Simulation summary

| crystal | symmetry | system | method | remark | result |
|---|---|---|---|---|---|
| Zr<sub>2</sub>TiNi intermetallic | P4/mmm, #123 | - | optB88-vdW | - | density of electronic states g(E) within roughly 0.4 eV on either side of the Fermi level 1.084 states/eV per atom |
| SnGeTe<sub>2</sub> | - | sulfur replacing tellurium (5-fold site) in a sheet, 1/18 substitution | r2SCAN meta-GGA | - | lattice parameter a 4.279 angstrom; b-axis length 4.740 angstrom; height difference Δz between the highest and lowest atoms 3.032 angstrom; average distance from the dopant site to its 5 nearest neighbors 2.936 angstrom; relative variation of the area per atom -0.926 % |
| Ga<sub>4</sub>NAs<sub>3</sub> | Amm2, #38 | neutral gallium vacancy (next to 2 N), calculated in a cell of 32 atoms | DFT (PBEsol) | - | density of electronic states g(E) within roughly 0.4 eV on either side of the Fermi level 0.275 states/eV per atom |
| Sr<sub>2</sub>MgIn<sub>2</sub> intermetallic | P4/mbm, #127 | (100) surface, 7.9 Å thick film | DFT (PBEsol) | - | surface energy γ 0.66 J m⁻² |
| AlIn<sub>4</sub>N<sub>2</sub>As<sub>3</sub> | Cm, #8 | - | vdW-DF-cx | - | density of electronic states g(E) within roughly 0.4 eV on either side of the Fermi level 0.121 states/eV per atom |
| magnesium lanthanum hafnium oxide MgLa<sub>2</sub>HfO<sub>6</sub> | - | film, in (11-20) orientation,, about 11 Å thick, with selenium in place of the outermost oxygen | SG4 | - | conduction band minimum below the vacuum level 3.92 eV |
| calcium titanate-type magnesium aluminium oxide | - | germanium replacing magnesium, 1/6 substitution | vdW-DF-cx | doubtful: it includes the strain energy of another functional's geometry | ΔE<sub>sub</sub> 5.04 eV |
| ruthenium osmium phosphide Ru<sub>2</sub>OsP<sub>12</sub> | P1, #1 | - | HSE06 hybrid DFT | doubtful: it includes the strain energy of another functional's geometry | excess enthalpy over a mechanical mixture of P-1 OsP<sub>4</sub> and P-1 RuP<sub>4</sub> 0.618 meV/atom |
| orthorhombic barium metatitanate | - | arsenic replacing oxygen (next to 2 Ti), 1/24 substitution | r2SCAN+rVV10 | - | ΔE<sub>sub</sub> 8.65 eV |
| Sr2CaNi7B2 | C2/m | - | r2SCAN meta-GGA | - | lattice parameter a 8.976 angstrom; b-axis length 5.180 angstrom; c 7.817 angstrom |
| BaMnFeP2 | - | (100) film, about 8 Å thick, with V for the outermost Mn | r2SCAN meta-GGA | - | density of electronic states g(E) within roughly 0.2 eV on either side of the Fermi level 0.435 states/eV per atom; spin polarization ratio near the Fermi energy -10.91 %; largest single-site spin moment (m<sub>max</sub>) 2.855 Bohr magnetons |
| Zn<sub>2</sub>RbBO<sub>3</sub>Br<sub>2</sub> | R32, #155 | selenium replacing bromine, 1/8 substitution | r2SCAN+D4 | - | total magnetic moment per cell 1 Bohr magnetons; largest single-site spin moment (m<sub>max</sub>) 0.523 Bohr magnetons |